{"compound": "Co2 F6 Sr1", "space_group": "#162", "method": "r2SCAN+U and HSE06", "low-frequency dielectric constant": 6.4}
{"compound": "Cu1 In1 O8 W2", "space_group": "#15", "method": "r2SCAN meta-GGA", "low-frequency dielectric constant": 17.9}
{"compound": "Ge2 S1 Se1", "space_group": "#26", "method": "r2SCAN and r2SCAN+rVV10", "low-frequency dielectric constant": 19.4}
{"compound": "K1 O1 Tl1", "space_group": "#12", "method": "r2SCAN meta-GGA", "low-frequency dielectric constant": 9.6}
{"compound": "Ga4 O9 Sr3", "space_group": "#2", "method": "r2SCAN meta-GGA", "low-frequency dielectric constant": 9.3}
{"compound": "Ni2 O7 Sc2", "space_group": "#227", "method": "r2SCAN+U", "low-frequency dielectric constant": 21.1}
{"compound": "B1 Fe2 O12 P3", "space_group": "#176", "method": "r2SCAN+U and HSE06", "low-frequency dielectric constant": 7.7}
{"compound": "Mg2GeO4", "space_group": "Pnma", "method": "r2SCAN meta-GGA", "low-frequency dielectric constant": 7.5}
{"compound": "Bi2 Pt1 Ru1 Zr2", "space_group": "#122", "method": "r2SCAN meta-GGA", "low-frequency dielectric constant": 27.1}
{"compound": "Ba1 F1 P1 Zn1", "space_group": "#129", "method": "r2SCAN meta-GGA", "low-frequency dielectric constant": 15.9}
{"compound": "Al1 In1 O3", "space_group": "#62", "method": "r2SCAN meta-GGA", "low-frequency dielectric constant": 20.3}
{"compound": "Hf1 S4 Ti1", "space_group": "#10", "method": "r2SCAN and r2SCAN+rVV10", "low-frequency dielectric constant": 160.0}
{"compound": "Cu1 Mn1 O4 Pd1", "space_group": "#74", "method": "PBEsol+U", "low-frequency dielectric constant": 22.7}
{"compound": "Bi2 Ni4 Sb2 Zr3", "space_group": "#121", "method": "r2SCAN meta-GGA", "low-frequency dielectric constant": 23.0}
{"compound": "Ag1 Br5 Pb2", "space_group": "#15", "method": "r2SCAN and r2SCAN+rVV10", "low-frequency dielectric constant": 40.2}
{"compound": "Mg1 O2 V1", "space_group": "#166", "method": "PBEsol+U", "low-frequency dielectric constant": 10.0}